r²SCAN predicts that Mg4IrPd3 (space group P4/mmm) has an interband ε2 (0.5 eV) of 59, an interband ε2 (0.75 eV) of 43, an interband ε2 (1 eV) of 33, an interband ε2 (1.25 eV) of 25, an interband ε2 (1.5 eV) of 18 and an interband ε2 (2 eV) of 12.
r²SCAN gives Y3CBiN (space group P-3m1) an interband ε2 (0.5 eV) of 19, an interband ε2 (0.75 eV) of 32, an interband ε2 (1 eV) of 26, an interband ε2 (1.25 eV) of 16, an interband ε2 (1.5 eV) of 11 and an interband ε2 (2 eV) of 11.
r²SCAN gives CaYRh$_{2}$As$_{2}$ (space group #164) an interband ε2 (0.5 eV) of 30, an interband ε2 (0.75 eV) of 15, an interband ε2 (1 eV) of 26, an interband ε2 (1.25 eV) of 15, an interband ε2 (1.5 eV) of 9.0 and an interband ε2 (2 eV) of 7.7.
r²SCAN predicts that Ta$_{2}$PdPt$_{9}$ (space group #123) has an interband ε2 (0.5 eV) of 44, an interband ε2 (0.75 eV) of 33, an interband ε2 (1 eV) of 44, an interband ε2 (1.25 eV) of 53, an interband ε2 (1.5 eV) of 47 and an interband ε2 (2 eV) of 38.
r²SCAN gives Ba$_{2}$InTeO$_{6}$ (space group #225) an interband ε2 (0.5 eV) of 0.00, an interband ε2 (0.75 eV) of 0.00, an interband ε2 (1 eV) of 0.00, an interband ε2 (1.25 eV) of 0.13, an interband ε2 (1.5 eV) of 3.3 and an interband ε2 (2 eV) of 1.3.
r²SCAN predicts that TmZnAl (space group #194) has an interband ε2 (0.5 eV) of 31, an interband ε2 (0.75 eV) of 14, an interband ε2 (1 eV) of 13, an interband ε2 (1.25 eV) of 27, an interband ε2 (1.5 eV) of 24 and an interband ε2 (2 eV) of 11.
r²SCAN predicts that SrLa$_{3}$In$_{4}$ (space group #123) has an interband ε2 (3 eV) of 7.8 and an interband ε2 (5 eV) of 4.6.
r2SCAN+rVV10 predicts that Ti2AsTe6 (space group C2/m) has an interband ε2 (0.5 eV) of 26, an interband ε2 (0.75 eV) of 38, an interband ε2 (1 eV) of 28, an interband ε2 (1.25 eV) of 16, an interband ε2 (1.5 eV) of 12 and an interband ε2 (2 eV) of 9.3.
r²SCAN predicts that Y$_{7}$Pt$_{2}$S$_{2}$ (space group #44) has an interband ε2 (0.5 eV) of 39, an interband ε2 (0.75 eV) of 30, an interband ε2 (1 eV) of 24, an interband ε2 (1.25 eV) of 21, an interband ε2 (1.5 eV) of 18 and an interband ε2 (2 eV) of 13.
r²SCAN predicts that InMo$_{3}$Se$_{3}$ (space group #176) has an interband ε2 (0.5 eV) of 0.01, an interband ε2 (0.75 eV) of 0.08, an interband ε2 (1 eV) of 0.82, an interband ε2 (1.25 eV) of 0.81, an interband ε2 (1.5 eV) of 4.4 and an interband ε2 (2 eV) of 7.2.
r²SCAN gives LaRuIrP$_{2}$ (space group #129) an interband ε2 (3 eV) of 15 and an interband ε2 (5 eV) of 9.5.
r2SCAN+rVV10 gives CaLa$_{2}$Te$_{3}$ (space group #164) an interband ε2 (3 eV) of 1.7 and an interband ε2 (5 eV) of 8.5.
r²SCAN predicts that Rh$_{2}$SnP (space group #59) has an interband ε2 (0.5 eV) of 24, an interband ε2 (0.75 eV) of 17, an interband ε2 (1 eV) of 24, an interband ε2 (1.25 eV) of 29, an interband ε2 (1.5 eV) of 23 and an interband ε2 (2 eV) of 18.
r²SCAN predicts that RhZnSn$_{4}$ (space group #140) has an interband ε2 (0.5 eV) of 84, an interband ε2 (0.75 eV) of 55, an interband ε2 (1 eV) of 42, an interband ε2 (1.25 eV) of 39, an interband ε2 (1.5 eV) of 37 and an interband ε2 (2 eV) of 31.
r²SCAN gives Pt5Ga (space group Cmmm) an interband ε2 (0.5 eV) of 90, an interband ε2 (0.75 eV) of 74, an interband ε2 (1 eV) of 47, an interband ε2 (1.25 eV) of 40, an interband ε2 (1.5 eV) of 37 and an interband ε2 (2 eV) of 31.
r²SCAN gives TaNbNi (space group #70) an interband ε2 (0.5 eV) of 117, an interband ε2 (0.75 eV) of 83, an interband ε2 (1 eV) of 61, an interband ε2 (1.25 eV) of 45, an interband ε2 (1.5 eV) of 32 and an interband ε2 (2 eV) of 24.